First-principles data

According to DFT (LDA), a sheet of B2CSe has a harmonic mean of the directional hole effective masses of 0.252 m_0. At the DFT-PBEsol level, Hf2SnGeO8 (space group Immm) shows a harmonic mean of the directional hole effective masses of 1.689 m_0.